Simulation summary

Compound; Symmetry; Case; Theory; Q_Bader(Fe), q = +1 [e]; Q_Bader(Fe), q = 0 [e]; Q_Bader(Fe), q = -1 [e]; Q_Bader(Fe), q = -2 [e]; Q_Bader(Fe), q = -3 [e]
B-ditantalum pentoxide; C2/c, #15; Fe_Ta; DFT (r2SCAN); 1.99; 1.99; 1.97; 1.92; 1.59